Within DFT (PBEsol), Ba2CaAu [P4/mmm] is found to have a ρ<sub>0λ</sub> averaged over transport directions of 21.07 10⁻¹⁶ Ω m², a (ρλ)_ab of 19.59 10⁻¹⁶ Ω m², a ρ<sub>0</sub> × λ (∥ c) of 24.83 10⁻¹⁶ Ω m², a VRH Poisson's ratio of 0.281, an aggregate compressional wave velocity V<sub>P</sub> of 2.524 km/s and a v<sub>t</sub> (polycrystal) of 1.394 km/s.

Ba2LaZrO6 [C2/m] (-1.6% uniaxial strain along [010]) was studied in DFT (r2SCAN), where its longest Zr–X distance (X = first-shell neighbor) equals 2.114 Å and its mean transverse normal strain equals 0.433 %.

Within optB86b-vdW, Al4NAs3 [Amm2] is found to have a calculated electronic band gap of 0.0 eV.

Within PET-OMAD-S (machine-learned potential), tetragonal CaZn<sub>3</sub>Te<sub>4</sub> [#115] is found to have a formation enthalpy of -0.6 eV/atom.

Within PBEsol+SOC, orthorhombic NbRuIrCo [#47] ((001) in-plane biaxial strain of -0.8%) is found to have a calculated electronic band gap of 0.0 eV.

Within DFT (PBEsol), hexagonal Ti<sub>3</sub>Ru<sub>3</sub>BP<sub>2</sub> [#189] (at the lattice parameters of Sc<sub>3</sub>Ru<sub>3</sub>BP<sub>2</sub>) is found to have a D(E) averaged from about 0.2 eV below to about 0.2 eV above E<sub>F</sub> of 0.996 states/eV per atom.

Within HSEsol, orthorhombic La<sub>4</sub>Cu<sub>2</sub>LiZnSi<sub>4</sub> [#44] is found to have a D(E) averaged from about 0.4 eV below to about 0.4 eV above E<sub>F</sub> of 0.412 states/eV per atom.

Within DFT (r2SCAN), L12 CrNi3 [Pm-3m] is found to have a lattice constant a of 3.528 Å, a volumetric mass density of 8.627 g cm⁻³, an average nearest-neighbor distance ⟨d<sub>NN</sub>⟩ of 2.494 Å and a mean interatomic distance between chromium and its 12 nearest neighbouring atoms of 2.494 Å.

tetragonal NbAu<sub>4</sub> [#87] (uniaxial [001] strain of -2.4%) was studied in HSEsol, where its atomic volume equals 17 Å³/atom.

monoclinic PbSi<sub>2</sub> [#10] was studied in WC, where its D(E) averaged from about 0.4 eV below to about 0.4 eV above E<sub>F</sub> equals 0.188 states/eV per atom.

Within DFT (PBEsol), SnGe3C2 [P3m1] (+1.6% biaxial strain in the (0001) plane, other dimensions held) is found to have a lowest optical-branch frequency at the BZ center (negative for an imaginary mode) of 68.17 cm^-1.

Within PET-OMAD-S (machine-learned potential), Mg3IrAu2 [P4/mmm] is found to have an elastic tensor component C<sub>44</sub> of 66.55 GPa, a VRH Poisson's ratio of 0.321, an aggregate compressional wave velocity V<sub>P</sub> of 3.736 km/s, a v<sub>t</sub> (polycrystal) of 1.919 km/s and an elastic-constant Debye temperature T<sub>D</sub> of 252.4 K.

CsAsS2 [R-3m] was studied in DFT (PBEsol), where its reciprocal of the direction-averaged inverse hole effective mass equals 0.533 m_0, its Hill shear modulus equals 29.91 GPa, its aggregate Young's modulus Y (VRH) equals 74.28 GPa, its elastic tensor component C<sub>11</sub> equals 87.55 GPa and its elastic tensor component C<sub>12</sub> equals 18.25 GPa.

monoclinic Cu<sub>2</sub>Ga<sub>2</sub>TeS<sub>3</sub> [#5] was studied in PET-MAD-S 1.6 (machine-learned potential), where its Hill shear modulus equals 30.90 GPa, its aggregate Young's modulus Y (VRH) equals 80.81 GPa, its highest zone-center phonon frequency of the computed cell equals 326.7 cm^-1, its ΔE<sub>mix</sub> vs. I-42d CuGaS<sub>2</sub> and I-42d CuGaTe<sub>2</sub> equals 38.82 meV per atom, its VRH Poisson's ratio equals 0.307 and its aggregate compressional wave velocity V<sub>P</sub> equals 4.742 km/s.

Within hybrid DFT (HSE06), tetragonal MgHg<sub>3</sub>Te<sub>4</sub> [#115] is found to have a calculated minimum vertical band gap of 0.629 eV.

Within LAK, orthorhombic Hf<sub>2</sub>ZrGa<sub>3</sub>Al<sub>6</sub> [#69] (pressure: 6 GPa) is found to have a D(E) averaged from about 0.4 eV below to about 0.4 eV above E<sub>F</sub> of 0.270 states/eV per atom.

Within WC, gamma'-MoC [P63/mmc] is found to have a D(E) averaged from about 0.2 eV below to about 0.2 eV above E<sub>F</sub> of 0.355 states/eV per atom.

Within hybrid DFT (HSE06), NaCd2InBr6 [R3] is found to have a Hill shear modulus of 6.70 GPa, an aggregate Young's modulus Y (VRH) of 18.48 GPa, an elastic tensor component C<sub>11</sub> of 36.57 GPa, an elastic tensor component C<sub>12</sub> of 24.72 GPa, an elastic tensor component C<sub>13</sub> of 19.03 GPa and an elastic tensor component C<sub>33</sub> of 32.82 GPa.

cubic YGaF<sub>6</sub> [#225] was studied in mBEEF, where its atomic volume equals 17 Å³/atom.

Ag2InGaO4 [P-3m1] was studied in MACE-MPA-0 (machine-learned potential), where its atomic volume equals 14 Å³/atom.

Within HISS, cubic ZrV<sub>4</sub>W [#216] (pressure: 6 GPa) is found to have a D(E) averaged from about 0.2 eV below to about 0.2 eV above E<sub>F</sub> of 0.923 states/eV per atom.

Within DFT (r2SCAN), Ag3B [P6322] is found to have a resistivity ρ at 300 K of 93 micro-ohm cm.

monoclinic Ta<sub>5</sub>W [#12] was studied in hybrid DFT (HSE06), where its D(E) averaged from about 0.4 eV below to about 0.4 eV above E<sub>F</sub> equals 0.901 states/eV per atom.

Within DFT (r2SCAN), orthorhombic CdSiPBi [#24] (remark: doubtful: the gap is so narrow that the bands may be crossed or inverted) is found to have a calculated minimum vertical band gap of 0.048 eV.

Within SevenNet-l3i5 (machine-learned potential), La6Zn4AlSn [I4/mmm] is found to have a formation enthalpy of -0.4 eV/atom.

Within SCAN+rVV10, rhombohedral Ca<sub>2</sub>BiSbO<sub>6</sub> [#148] is found to have a reciprocal of the direction-averaged inverse hole effective mass of 1.719 m_0.

Within hybrid DFT (HSE06), CsMg4PAs2 [P4/mmm] (+1% biaxial strain in the (100) plane) is found to have an atomic volume of 27 Å³/atom.

Co9AlGa2 [Immm] was studied in DFT (r2SCAN), where its atomic volume equals 11 Å³/atom.

Within DFT (r2SCAN), monoclinic Cu<sub>4</sub>SnGeS<sub>6</sub> [#8] ((100) in-plane biaxial strain of +3%) (remark: without LO-TO splitting) is found to have an ω<sub>max</sub>(Γ) of 349 cm^-1.

monoclinic AgIn<sub>2</sub>Ga [#8] was studied in optB88-vdW, where its calculated electronic band gap equals 0.0 eV.

PtNiSi [P4/nmm] was studied in DFT (PBEsol), where its (ρλ)_ab equals 26.53 10⁻¹⁶ Ω m², its ρ<sub>0</sub> × λ (∥ c) equals 36.41 10⁻¹⁶ Ω m², its VRH Poisson's ratio equals 0.355, its aggregate compressional wave velocity V<sub>P</sub> equals 5.189 km/s, its v<sub>t</sub> (polycrystal) equals 2.457 km/s and its elastic-constant Debye temperature T<sub>D</sub> equals 354.4 K.

Within PET-OMat-S (machine-learned potential), Sr2SiO4 [I4/mmm] is found to have a lowest optical-branch frequency at the BZ center (negative for an imaginary mode) of 144.9 cm^-1, a directionally averaged lattice thermal conductivity κ<sub>L</sub> at 300 K of 8.021 W/(m K), a κ<sub>L</sub> (⊥ c, 300 K) of 8.868 W/(m K), a c-axis component of the lattice thermal conductivity tensor at 300 K of 6.327 W/(m K) and an isotopically pure lattice thermal conductivity κ<sub>pure</sub> at 300 K, averaged over x, y and z of 8.045 W/(m K).